Calculations on Mo((CH3)3CN)2(N(CH3)2)2 adsorbed on Mo(111) with rev-vdW-DF2 (remark: some starts fell apart, so it may be short-lived) yield a shortest bond from adsorbate Mo to surface Mo of 2.70 Å, a shortest bond from adsorbate N to surface Mo of 2.09 Å, a shortest bond from adsorbate C to surface Mo of 2.46 Å, a shortest bond from adsorbate H to surface Mo of 2.07 Å, a longest C-C bond length within the adsorbate of 1.55 Å and a longest Mo-N bond length within the adsorbate of 2.42 Å.